PET-OMAD-S (machine-learned potential) run on trigonal ordered Cs₁.₅Rb₀.₅KAs (P3m1) finished: bulk modulus B = 12 GPa
MACE-MPA-0 (machine-learned potential) run on orthorhombic SrLiCuO₂ (Imma), superlattice period 1 + 1 finished: bulk modulus B = 74 GPa
PET-OMat-S (machine-learned potential) run on orthorhombic MnV₂Mo (Immm) finished: bulk modulus B = 215 GPa
r2SCAN run on tetragonal ordered Sn₀.₅Ge₀.₅S₂ (I4̄), superlattice period 1 + 1 finished: bulk modulus B = 19 GPa
PBEsol run on orthorhombic MgIrRuCoC (Pmmm), superlattice period 1 + 1 finished: bulk modulus B = 244 GPa
PBEsol run on MgZnO2 (P4/mmm), 1 + 1 superlattice finished: bulk modulus B = 173 GPa
PET-OMat-S (machine-learned potential) run on tetragonal MnCo₃Ga₄ (P4/mmm) finished: bulk modulus B = 148 GPa
PET-OMat-S (machine-learned potential) run on Zn4S2SeTe (P-4m2) finished: bulk modulus B = 57 GPa
PET-OMat-S (machine-learned potential) run on Mg4RhNiAuAg (P3m1), 3 + 3 superlattice finished: bulk modulus B = 85 GPa
EAM (force field) run on hexagonal Co₄PtNi (P6/mmm) finished: bulk modulus B = 208 GPa
PET-OMat-S (machine-learned potential) run on cubic NbCoNi₄ (F4̄3m) finished: bulk modulus B = 210 GPa
PET-OMat-S (machine-learned potential) run on orthorhombic CoNiFeCu (Pmn2₁), superlattice period 2 + 2 finished: bulk modulus B = 147 GPa
r2SCAN run on orthorhombic ordered Zn₀.₅Cd₀.₅As₂ (F222), superlattice period 1 + 1 finished: bulk modulus B = 49 GPa
MACE-MPA-0 (machine-learned potential) run on tetragonal Cu₂PdAuSn₂ (I4mm), superlattice period 1 + 1 finished: bulk modulus B = 89 GPa
SevenNet-0 (machine-learned potential) run on Sc4CoZnAlGa (R3m), 1 + 1 superlattice finished: bulk modulus B = 74 GPa
PBEsol run on orthorhombic ordered WSi₀.₅Ge₁.₅ (Amm2) finished: bulk modulus B = 201 GPa
PBEsol run on orthorhombic La₂VWN₄ (Pmma), superlattice period 2 + 2 finished: bulk modulus B = 195 GPa
HSE06 run on TiRhCu2Ni2 (Imm2), 1 + 1 superlattice finished: bulk modulus B = 189 GPa
LDA run on TaCo2Al (Fm-3m) (remark: doubtful) finished: bulk modulus B = 230 GPa
EAM (force field) run on NiPtAu2Ag4 (Pm), 1 + 1 superlattice finished: bulk modulus B = 127 GPa
PET-MAD-S 1.6 (machine-learned potential) run on ScAgCuIn (F-43m) finished: bulk modulus B = 84 GPa
PBEsol run on Ta4MoWFe2 (P4/mmm), 1 + 1 superlattice finished: bulk modulus B = 243 GPa
MACE-MPA-0 (machine-learned potential) run on Ni3Li (Pm-3m) finished: bulk modulus B = 131 GPa
MACE-MPA-0 (machine-learned potential) run on BaSrCa2Ag2 (C2/m), 2 + 2 superlattice finished: bulk modulus B = 20 GPa